Simulation summary

Calculations on the (101) surface of CuO (space group P42/mmc) (7.7 Å film) with DFT-PBE yield a WF of 5.42 eV. In experiments on CuO (C2/c), the work function is 5.34 eV (photoelectric threshold of semiconductor, surface possibly not fully clean).
With BLYP+D3, we obtain for I(S) in ordered Cd0.5Zn0.5S0.5Se0.5 (space group P3m1) (1 in 9) (remark: doubtful: it includes the strain energy of another functional's geometry) a ΔE_sub of 1.40 eV.
With DFT-PBEsol, we obtain for Si3CGe2 (space group Cm) a density of states N(E) averaged over approximately E_F ± 0.4 eV of 0.101 states/eV per atom.
Calculations on ordered MgSn0.25Ge0.25Si0.5N2 (space group P1) with BLYP yield a calculated largest energy gap near the Fermi level of 2.978 eV and a calculated energy gap between occupied and unoccupied states of 2.978 eV.
Calculations on the (110) RuNiAl2 surface (space group P4/mmm) (10.5 Å film) with LDA (VWN) yield a density of states N(E) averaged over approximately E_F ± 0.2 eV of 0.555 states/eV per atom.
Calculations on the (11-20) InN surface (7.1 Å film) with DFT (LDA) yield a valence band maximum below the vacuum level of 5.63 eV.
With PBE+D3, we obtain for Si(B) (next to 5 B and 1 P) in B6P (space group R-3m) (1 in 24) (remark: doubtful: it includes the strain energy of another functional's geometry) a ΔE_sub of 3.70 eV.
Calculations on Ta substituting for Zr in Hf2Zr2TiN5 (space group R-3m) (16.7% Ta) with DFT-PBEsol yield a unit cell dimension a of 3.153 Å, a c-axis lattice parameter of 38.49 Å, a mean dopant–neighbour distance over the 6 closest atoms of 2.226 Å and a volume change per atom of -0.894 %.
With HSE03, we obtain for ordered Zr0.5Ti0.5SiN2O (space group P1) a calculated bandgap energy of 3.85 eV.
With DFT-PBE, we obtain for CrMoN2 (space group P63/mmc) (remark: doubtful; without LO-TO splitting) a maximum zone-center phonon frequency (no LO-TO splitting) of 628 cm^-1.
With mBJ, we obtain for ordered Cd0.5Zn0.5O (space group Cm) a calculated largest energy gap near the Fermi level of 1.772 eV and a calculated energy gap between occupied and unoccupied states of 1.772 eV.
With HSE06+D3(BJ), we obtain for ordered Sb2SeS0.5Te1.5 (space group P1) a calculated bandgap energy of 0.35 eV.
Calculations on the (11-20) BiSb surface (space group R3m) (11.1 Å film) with PET-MAD-S 1.6 (machine-learned potential) yield a specific surface energy of 0.58 J m⁻².
With PBEsol+D3(BJ), we obtain for the (010) Al6As4SbP surface (space group Cm) (18.4 Å film) a calculated E_g (direct) of 1.188 eV.
With DFT (LDA), we obtain for I(Te) in MoSTe (space group P-3m1) (under -0.8% of biaxial strain in the (0001) plane (on the ordered crystal's own axes), 12.5% I) a calculated energy gap between occupied and unoccupied states of 0.000 eV.
Calculations on the (001) ordered Hf0.5Ti0.5O2 surface (space group P2/c) (5.1 Å film) with revPBE yield an E_vac − E_CBM of 3.17 eV.